2H-MoS2, Ta-for-Mo substitution neighboring a H interstitial, 2H polytype, at the measured lattice, charge 0, C2v symmetry by DFT (PBEsol) → ⟨d(H–Mo)⟩ over 2 Mo neighbors of the defect H 1.832 Å